Computed values

Hf0.5Zr0.5O2:Gd (Pca2₁, 12.5% cation-site substitution, 3.12% of O sites vacant for charge balance), (111) film, +2% biaxial strain, Hf14Zr14Gd4O62 SQS cell, single domain, axis 1 = long axis, axis 3 ∥ P (fluorite reference) by r²SCAN (remark: not checked against measurements; the polar phase is strongly distorted) => piezoelectric constant e31 -1.76 C/m², piezoelectric constant e32 -2.13 C/m², piezoelectric constant e15 -0.19 C/m², piezoelectric constant e24 1.18 C/m²
Ti(CH3CH(CH2)CH3)Br3* dissociation to TiBr3* and CH3CH(CH2)CH3* on Al-terminated Al3Ti(110) by optB88-vdW//rev-vdW-DF2 (remark: the same calculation in rev-vdW-DF2 missed its lab check) => activation barrier from the adsorbed reactant 0.39 eV
amorphous Si3N4 with surface densities of 4.3 NH2 and 4.3 NH per nm², reaction N-H* + PH2(tBu) → N-PH2* + isobutane (PH2(tBu) = (tert-butyl)phosphine), A = 1.16 nm² per cell by r2SCAN+rVV10 (remark: one patch of a glass that a learned potential made; the slab has a lower form) => H-C distance at the transition state (a bond that the reaction forms) 1.77 Å, P-N distance at the transition state (a bond that the reaction forms) 1.85 Å, N-H distance at the transition state (a bond that the reaction breaks) 1.09 Å, P-C distance at the transition state (a bond that the reaction breaks) 2.56 Å, lower bound on the transition state's imaginary frequency 413 cm-1
a single Ru adatom on Mo(211) by transition-state theory on RPBE with r2SCAN+rVV10's prefactor (remark: the same calculation in r2SCAN+rVV10 missed its lab check on barriers) => rate per path of hopping in the easiest direction (25 °C) 670 s⁻¹, rate per path of hopping in the easiest direction (100 °C) 57000 s⁻¹, rate per path of hopping in the easiest direction (250 °C) 9e+06 s⁻¹, rate per path of hopping in the easiest direction (400 °C) 1.5e+08 s⁻¹
H-covered Ge(110), reaction SiH2Cl2(g) + H* → SiH2Cl* + HCl(g) (exchange with a surface group; the two bonds swap partners) at a surface Ge atom, 1.36 nm² cell by transition-state theory on RPBE//r2SCAN+rVV10 (remark: not checked against measurements) => log10 of the rate of crossing the barrier in s⁻¹ (from the gas at 1 Torr, per free site, 300 °C) -20.2, log10 of the rate of crossing the barrier in s⁻¹ (from the gas at 1 Torr, per free site, 400 °C) -16.8, log10 of the rate of crossing the barrier in s⁻¹ (from the gas at 1 Torr, per free site, 500 °C) -14.3
(-111)-oriented monoclinic HfO2 after surface hydroxylation (2.3 × 10¹⁴ terminal and 2.3 × 10¹⁴ bridging OH groups/cm²), surface Hf atom (bonded to 6 O, and to N of the adsorbate; 1.5 Å below the adsorbate-free surface's top heavy atom) beside intact adsorbed SiMe3(NHSiMe3), at a coverage of 0.76/nm² by HSE06 ΔSCF on r2SCAN+rVV10 geometries (remark: its lab check passed, but had no case like this; its calibration, in a metal, may not carry over; less sure for a transition metal in a compound) => core-level Hf 4f7/2 binding energy (from the vacuum level of the adsorbate-free surface, calibrated to one measured line) 21.46 eV
reaction Ru(C6H6)(chd)* → Ru(cyclo[CH2CHCHCHCHCH])(C6H6)* + H* on Ru(0001) precovered with 10.1 H per nm², 1.59 nm² cell, chd: 1,3-cyclohexadiene by harmonic transition-state theory on rev-vdW-DF2 (remark: this method missed its lab check on clean surfaces' barriers; the search may have missed a lower arrangement of the layer; may be too fast, as any rise to the separated fragments isn't counted) => log10 of the forward rate constant in s⁻¹ (200 °C) 1.5, log10 of the forward rate constant in s⁻¹ (300 °C) 3.4, log10 of the forward rate constant in s⁻¹ (400 °C) 4.8
BBB adsorbed on Ni-terminated δ-Ni2Si(100) (axes b < a < c) by RPBE//rev-vdW-DF2 (remark: the same calculation in rev-vdW-DF2 missed its lab check) => formation energy (against BH3(g) and H2(g)) -1.51 eV
gaseous SnCl3(OH), name: trichloro(hydroxo)tin by ωB97M-V//ωB97X-D3(BJ) => Cl 3p share of the orbital emptied by vertical ionization 98 %, root-mean-square radius of the orbital emptied by vertical ionization 2.2 Å
N_O defect in amorphous InGaZnO4 with a low mass density of 5.53 g cm⁻³, at an O site originally bonded to Ga at 1.88 Å, Zn at 1.99 Å, Ga at 2.02 Å, In at 2.31 Å by r²SCAN (remark: a learned potential made the glass; not checked against measurements, and a related check on crystals missed; one site in one model) => transition level above valence band (+1/-1) 0.70 eV
hydroxylated α-cristobalite SiO2(101) (4.9 OH/nm², single silanols), etch step (*O)GeF3 + HF(g) → *OH + GeF4(g) (HF breaking the last Ge-O back bond; once the site has reacted with 2 HF; Ge in place of the reacting Si atom; the site also has a dative bond to *OH), simulation cell of 1.63 nm² by r2SCAN+rVV10 (remark: the reference surface relaxed to a lower form) => change in the cell's outward dipole (after the step, with any gaseous product gone, from the surface before the step) 0.31 e Å
bare Mo(110) versus AlN(0001), with NH2 on three in four of the top Al atoms and NH3 on the rest, initial uptake of MoOCl4 with no inhibitor, precursor at 10 Pa by transition-state theory on rev-vdW-DF2//r2SCAN+rVV10 (no better than guessing on published processes) (remark: this method missed its lab check on sticking probabilities; first steps on ideal surfaces, not a film's selectivity; this approach missed its lab check on selectivity; uptake on Mo(110) may be too high) => log10 of the uptake rate on Mo(110) over that on AlN (250 °C) 5.2, log10 of the uptake rate on Mo(110) over that on AlN (400 °C) 5.1, log10 of the uptake rate on Mo(110) over that on AlN (550 °C) 5.1
the reaction SiHI3* → SiHI2* + I* on Si-terminated Mo3Si(110) by r2SCAN+rVV10//rev-vdW-DF2 (remark: not checked against measurements) => reaction energy (each species adsorbed separately) -0.44 eV
2H-S2W (space group P63/mmc, No. 194), Ge-on-W substitution by r2SCAN+rVV10 with HSE06 band edges => highest stable charge 0.00 e, lowest stable charge -2 e
amorphous InGaZnO_x (In/Ga/Zn molar ratio 1/1/4), In atom (bonded to 6 O; 3.87 Å from the defect) at an O vacancy (charge 0; the missing O was bonded to 1 In, 1 Ga and 1 Zn; nearest metals In at 1.1 Å, Zn at 1.8 Å, Ga at 2.9 Å, Zn at 3.1 Å and Zn at 3.3 Å) by LAK on r2SCAN geometries (remark: such values missed their lab check, which had only other elements; a learned potential made the glass) => quadrupole coupling C_Q of ¹¹⁵In 138 MHz
scission of the Si–Si bond in the Si native oxide model cluster SiH(OSiH3)2-SiH3 by aqueous OH⁻, explicit solvation by 3 further H2O, 1 mol dm⁻³ etchant, by an associative mechanism by PBE0-D3(BJ)/SMD//B3LYP-D4 (remark: this method missed its lab check; in ωB97M-V/SMD it lies below a neighboring minimum, so is no barrier from that side) => Gibbs energy of the first transition state relative to the separated reactants (Si-O forms and H transfer, 25 °C) 40.1 kJ/mol, Gibbs energy of the third transition state relative to the separated reactants (H transfer, 25 °C) -13.1 kJ/mol
acid ionization [Zn(C2H6O7P2)(H2O)4](aq) ⇌ H⁺(aq) + [Zn(C2H5O7P2)(H2O)4]⁻(aq), ligand, in any protonation state: 1-hydroxyethane-1,1-diphosphonate by ωB97M-V/SMD//B3LYP-D4 with 12 explicit outer waters (remark: this method missed its lab check; the method's mean absolute error on like measurements is 1.6 log units) => pKa at 25 °C -0.3, standard Gibbs energy of reaction at 25 °C -1.7 kJ/mol
4H-SiC (space group P6₃mc) in which P replaces 2.08% of the C atoms (1.0×10²¹ cm⁻³), periodic array of neutral dopants, site beside 4 Si (hexagonal), at the undoped r2SCAN lattice, site symmetry 3m by r²SCAN (remark: not checked against measurements; another form is close in energy, and other methods may prefer it) => mean nearest-neighbor distance of P 2.148 Å, shortest nearest-neighbor distance of P 2.145 Å, longest nearest-neighbor distance of P 2.157 Å, displacement of P from the lattice site 0.00 Å, mean nearest-neighbor distance of the replaced atom in the undoped host 1.886 Å, mean linear lattice strain if the cell were freed 0.417 %
surface reaction Rh(CH2CHCH2)(CO)2(ads) + O(ads) → Rh(CH2CHCH)(CO)2(ads) + OH(ads) on Rh(111) by optB88-vdW//rev-vdW-DF2 (remark: the same calculation in rev-vdW-DF2 missed its lab check) => activation barrier from the separately adsorbed reactants 1.57 eV
gas-phase dissociative ionization e⁻ + Ti(iPr)(OMe)3 → Ti(iPr)(OMe)2⁺ (rearranged) + OCH3 + 2 e⁻ by PBE0-D3(BJ)//ωB97X-D3(BJ) (remark: not checked against measurements) => thermochemical threshold energy at 0 K 10.26 eV
bare cubic TaN(100), distorted, H2 adsorbed, in-plane cell area 1.54 nm², pressure of the gas 10 Pa by transition-state theory on rev-vdW-DF2//r2SCAN+rVV10 (remark: not checked against measurements; a structure isn't fully relaxed; its electronic state is in doubt; the ideal slab's distortion is peculiar to this cell) => log10 of the equilibrium fractional coverage by the intact molecule, ignoring reactions (250 °C) -9.4
BRuTa (space group Pmma, No. 51), relaxed using the r2SCAN functional, b the shortest axis and a the longest by PBEsol + Boltzmann transport with a constant relaxation time (remark: the same calculation in r2SCAN missed its lab check on Hall coefficients for a constant mean free path; a component's sign depends on the scattering that is assumed; so anisotropic that a polycrystal's value can lie far from the mean) => ordinary weak-field Hall coefficient at 295 K (negative if electron-like) (field along a) 0.534 ×10⁻¹⁰ m³/C, ordinary weak-field Hall coefficient at 295 K (negative if electron-like) (field along b) -10.8 ×10⁻¹⁰ m³/C, ordinary weak-field Hall coefficient at 295 K (negative if electron-like) (field along c) -1.78 ×10⁻¹⁰ m³/C, ordinary weak-field Hall coefficient at 295 K (negative if electron-like) (averaged over directions) -4.00 ×10⁻¹⁰ m³/C
interstitial H at the interface between SiO2 and Si0.75Ge0.25(001) strained to the Si lattice, depth 0.9 Å in Si0.75Ge0.25 (interface 2), 2-fold Si coordination for q = +1, 1-fold for q = -1 by HISS (remark: one site in one model; the same calculation in HSE06 missed its lab check) => effective correlation energy U (charge 0) -0.31 eV
gaseous SiMe2Et, name: ethyldimethylsilicon by B2GP-PLYP-D3(BJ)//ωB97X-D3(BJ) => adiabatic electron affinity 0.82 eV